Simulation summary

DFT (r2SCAN) run on Au2InSrZn2 in P-3m1, no. 164 finished: C11 = 137 GPa, C12 = 69.7 GPa, C13 = 41.4 GPa, C33 = 78.6 GPa, C44 = 24.2 GPa, C14 = 3.8 GPa
r²SCAN+U run on KNpSnBr6 in P-31c finished: E_VBM − E_VBM(opposite spin) = 0.58 eV, opposite-spin CBM relative to the overall CBM = 0.63 eV
DFT (r2SCAN) run on O9Pb3Ti2Zr in Pmm2, no. 25 finished: bulk-to-shear modulus ratio = 2.09, compressional wave velocity = 4.39 km/s, S-wave velocity VS = 2.37 km/s, average elastic wave velocity vm = 2.65 km/s, Debye temperature TD = 330 K, minimum lattice thermal conductivity = 0.89 W m⁻¹ K⁻¹
DFT (r2SCAN) run on Sr6MgAg in I4/mmm finished: Bader partial charge averaged over Sr sites = 0.57 e, Bader partial charge averaged over Mg sites = -1.62 e, Bader partial charge averaged over Ag sites = -1.79 e
DFT (r2SCAN) run on SrZnPH in P4/nmm finished: volume per atom = 17.9 Å³ per atom
DFT (r2SCAN) run on Co5Ni in Cmmm, no. 65 finished: width of the energy range where the principal components of Re ε differ in sign = 0.00 eV, interband ε2 averaged over 800–2500 nm = 35
r²SCAN shifted to the HSE06 gap run on Cl2Li5PS4 in Amm2, no. 38 finished: n (E ∥ a, λ = 589 nm) = 1.98, index of refraction for b-polarized light (589 nm) = 2.01, refractive index nc at 589 nm = 2.02
DFT (r2SCAN) run on β-BW finished: unscreened Drude plasma frequency ħω_p = 7.44 eV, lowest bare plasma energy over all polarisations = 6.65 eV, localized surface plasmon resonance quality factor −ε1/ε2 at 633 nm = 0.32, solar-weighted absorptance of an optically thick sample = 33 %, VLT (10 nm film) = 19 %, width of the energy range where the principal components of Re ε differ in sign = 0.00 eV
DFT (r2SCAN) run on EuTl2 in P63/mmc, no. 194 finished: ρλ figure of merit along the worst transport axis = 82.7 ×10⁻¹⁶ Ω m²
DFT (r2SCAN) run on Y5Pd4Al in P4/mmm finished: ρλ figure of merit along the worst transport axis = 22.0 ×10⁻¹⁶ Ω m²
DFT (r2SCAN) run on As2CaK3O8 in C2/m, no. 12 finished: me* = 4.50 m_e
DFT (r2SCAN) run on Au2La3Pd4 in C2/m, no. 12 finished: B0 = 85 GPa